LaTlSe$_{2}$ [R-3m, #166] / MACE-MPA-0 (machine-learned potential) / formation energy -1.47 eV/atom
Mg$_{2}$PdCu$_{3}$ [R-3m, #166] / r2SCAN meta-GGA / formation energy -0.27 eV/atom
Au$_{2}$HgSiSSe$_{3}$ [Cm, #8] / HSE06 hybrid DFT / formation energy -0.25 eV/atom
Ta$_{2}$Cr$_{3}$Ru [R-3m, #166] / PET-OMat-S (machine-learned potential) / formation energy -0.13 eV/atom
Ti3NbCo4 [R-3m] / r2SCAN meta-GGA (remark: doubtful) / formation energy -0.35 eV/atom
Zr$_{3}$AlS [Cmcm, #63] / DFT-LDA / formation energy -1.03 eV/atom
Ba$_{2}$PtAl [R3m, #160] / HSE06 hybrid DFT / formation energy -0.66 eV/atom
MgPd$_{4}$Ag$_{4}$ [I4/mmm, #139] / vdW-DF2 (remark: doubtful: it includes the strain energy of another functional's geometry) / formation energy -0.12 eV/atom